At the r2SCAN molecular dynamics level, the recoil ejection of Al(OH) from the surface of hydroxylated α-Al2O3(0001), with 5.1 terminal OH and 5.1 bridging OH per nm² (14.98 eV of recoil energy imparted along the outward normal to the entire Al(OH) moiety, attached via 3 Al–O bonds with its Al lying 2.31 Å beneath the topmost atom, 1.37 nm² simulation cell, 0 K, single run) shows a Δz of Al(OH) at 108.79 fs of 3.50 Å.